An O atom (neighbours Ga at 1.83 Å (which has 4 O), Zn at 1.96 Å (4 O), Zn at 1.99 Å (4 O), Zn at 2.44 Å (5 O)) in Ga-Zn-O in the amorphous phase (Ga:Zn at. ratio 1:5) (quenched structure 7, no defects) was studied in r²SCAN ΔSCF (remark: not checked against measurements; a learned potential made the glass), where its core-level O 1s binding-energy shift (relative to its element's mean in the defect-free film) equals -0.06 eV. Within r²SCAN ΔSCF on HSE06 geometries, an O atom (bonded to 3 Si at 1.71 to 1.87 Å; 2.3 Å from the defect's centre; 0.5 Å into the 4H-SiC from the interface) at a Si vacancy (charge +1; spin moment 1 μB; 2.2 Å into the 4H-SiC from the interface) in a stack of SiO2/4H-SiC(11-20) interface (remark: atoms' shifts narrowly missed their lab check; one small model of the interface; the mean of any spin-split line; includes a wider rearrangement of the stack; atoms move off their sites) is found to have a core-level O 1s binding-energy shift (relative to the same atom without the defect) of 2.01 eV. Within LAK ΔSCF on r²SCAN geometries, an O atom (neighbours Ga at 1.91 Å (which has 4 O), Zn at 2.02 Å (4 O), In at 2.16 Å (6 O), In at 2.37 Å (6 O)) in amorphous InGaZnO_x (In/Ga/Zn molar ratio 3/2/1) (quenched structure 7, no defects) (remark: not checked against measurements; a learned potential made the glass) is found to have a core-level O 1s binding-energy shift (relative to its element's mean in the defect-free film) of 0.48 eV. An O atom (of a hydroxyl; neighbours Zn at 2.08 Å (which has 3 O), In at 2.15 Å (6 O), In at 2.43 Å (6 O); H at 0.968 Å; 0.97 Å from the defect) at interstitial H (charge -1; as a hydroxyl; nearest metals Zn at 2.5 Å, In at 2.6 Å, In at 2.7 Å, In at 2.7 Å and In at 2.7 Å) in amorphous InGaZnO4 cooled from the melt at 3 K/ps was studied in HSE06 ΔSCF on r²SCAN geometries (remark: a learned potential made the glass; metals trap two of the electrons, and in HSE06 such forms are almost never as stable as charge +1; includes a lasting rearrangement of the glass; without the cell's charged background, about 0.2 eV higher per unit of positive charge), where its core-level O 1s binding-energy shift (relative to its element's mean in the defect-free film) equals 1.48 eV.